Simulation summary

formula & space group & functional & energy relative to the composition-weighted average of Ga$_{4}$PAsSb$_{2}$ and Al$_{4}$PAsSb$_{2}$ in their Amm2 forms [meV/atom] \\
\hline
ordered Al$_{0.25}$Ga$_{0.75}$P$_{0.25}$As$_{0.25}$Sb$_{0.5}$ & Pm, No. 6 & DFT (LDA) & 2.978 \\